hetaerolite (zinc manganite) by r²SCAN+rVV10 (remark: the highest of several in any direction; with HSE06's ε∞) => LO phonon frequency at Γ 741 cm^-1